{"compound": "rhombohedral HfTi3N4", "space_group": "R-3m", "method": "r²SCAN", "lattice constant a [Å]": 3.058, "lattice constant c [Å]": 29.81, "density [g/cm³]": 7.803, "mean distance to the nearest neighbour [Å]": 2.150, "shortest distance from Ti to its first shell of neighbours [Å]": 2.134, "longest distance from Ti to its first shell of neighbours [Å]": 2.160}